{"compound": "Ca1 La1 O6 Ti2", "space_group": "Pc, monoclinic", "method": "r2SCAN+U", "main component Vzz of the EFG tensor at Ca [×10²¹ V/m²]": -2.09, "Ca quadrupolar asymmetry parameter ηQ": 0.25, "magnitude of the Ca quadrupole coupling constant [MHz]": 2.06, "position of the highest-frequency peak in the calcium NQR spectrum [MHz]": 0.438, "main component Vzz of the EFG tensor at La [×10²¹ V/m²]": -10.2, "La quadrupolar asymmetry parameter ηQ": 0.55}
{"compound": "F8 Ni2 Sr1 Zn1", "space_group": "Cmmm, orthorhombic", "method": "r2SCAN+U", "formation energy relative to the convex hull [meV/atom]": 87, "ρ [g/cm³]": 4.47}
{"compound": "Fe1 Na4 O6 Pt1", "space_group": "C2, monoclinic", "method": "r2SCAN+U", "atomic volume [Å^3/atom]": 11.1}
{"compound": "LiCaI3", "space_group": "P21/m", "method": "r²SCAN", "bandgap (r2SCAN, SOC not included) [eV]": 4.13}
{"compound": "ScMgIr2Ga2", "space_group": "P-3m1", "method": "r²SCAN", "modulus of rigidity [GPa]": 62.3, "Young's modulus (Y) [GPa]": 159, "Poisson's ratio (μ)": 0.28, "ρ [g/cm³]": 10.4, "bulk modulus [GPa]": 102, "universal anisotropy index A^U": 1.8}
{"compound": "MnPd4PtP", "space_group": "P4/mmm", "method": "r²SCAN", "average Bader volume per Mn atom [Å^3]": 10.6, "average Bader volume per Pd atom [Å^3]": 15.7, "average Bader volume per Pt atom [Å^3]": 18.9, "average Bader volume per P atom [Å^3]": 12.2}
{"compound": "C17H19N", "space_group": "P-1", "method": "r2SCAN+rVV10", "nearest-neighbour bond length d(H–N) [Å]": 1.02, "nearest-neighbour bond length d(C–H) [Å]": 1.08, "closest C–C contact distance [Å]": 1.39}
{"compound": "Cs2NaCrCl6", "space_group": "Fm-3m", "method": "r2SCAN+U+rVV10", "VB1–VB2 splitting in the spin channel of the VBM [eV]": 0.00}
{"compound": "Cr2 Se9", "space_group": "C2/c, monoclinic", "method": "r2SCAN+rVV10", "main component Vzz of the EFG tensor at Cr [×10²¹ V/m²]": -0.91, "Cr quadrupolar asymmetry parameter ηQ": 0.82, "magnitude of the Cr quadrupole coupling constant [MHz]": 3.31, "position of the highest-frequency peak in the chromium NQR spectrum [MHz]": 1.83}
{"compound": "ordered W0.5Mo0.5Cr", "space_group": "P4/mmm, tetragonal", "method": "r²SCAN", "site-resolved magnetic moment (W) [μB]": -0.21, "site-resolved magnetic moment (Mo) [μB]": -0.28, "site-resolved magnetic moment (Cr) [μB]": 0.43}
{"compound": "Ir2 Mn1 Rh1", "space_group": "P4/mmm, tetragonal", "method": "r²SCAN", "L* (CIELAB colour)": 86, "CIELAB a* (+ red, − green)": 2, "b* (CIELAB color)": -1, "CIELAB chroma C*": 2}
{"compound": "Li3 Mn1 O6 Sb1", "space_group": "C2, monoclinic", "method": "r2SCAN+U", "VB1–VB2 splitting in the spin channel of the VBM [eV]": 0.12}
{"compound": "Ca2 In1 Pd4 Sn3", "space_group": "P-4m2, tetragonal", "method": "r²SCAN", "main component Vzz of the EFG tensor at Ca [×10²¹ V/m²]": 0.71, "Ca quadrupolar asymmetry parameter ηQ": 0.33, "magnitude of the Ca quadrupole coupling constant [MHz]": 0.703, "position of the highest-frequency peak in the calcium NQR spectrum [MHz]": 0.149, "main component Vzz of the EFG tensor at In [×10²¹ V/m²]": -4.44, "In quadrupolar asymmetry parameter ηQ": 0.00}
{"compound": "B4 C3 Co4 Y3", "space_group": "I4/mmm, tetragonal", "method": "r²SCAN", "reflectivity for light of wavelength 450 nm [%]": 51, "reflectivity for light of wavelength 550 nm [%]": 51, "reflectivity for light of wavelength 633 nm [%]": 53, "reflectivity for light of wavelength 650 nm [%]": 52}
{"compound": "Ba1 Li1 Sb1", "space_group": "P6_3/mmc, hexagonal", "method": "r2SCAN+rVV10", "nearest-neighbour bond length d(Li–Sb) [Å]": 2.83, "nearest-neighbour bond length d(Li–Ba) [Å]": 3.63}
{"compound": "CaInAs", "space_group": "P4/nmm", "method": "r2SCAN+rVV10", "nearest-neighbour bond length d(In–As) [Å]": 2.54, "nearest-neighbour bond length d(Ca–As) [Å]": 2.96}